DFT results

Y3RhSi3 (#2), Rh-site Ag (Ag_Rh), 1 in 4
functional: optB88-vdW
remark: doubtful: it includes the strain energy of another functional's geometry
substitution energy: 1.68 eV

BeV2O6 (#5), neutral interstitial vanadium, 36-atom cell
functional: HSE06 hybrid DFT
largest shift of a host atom: 1.615 Å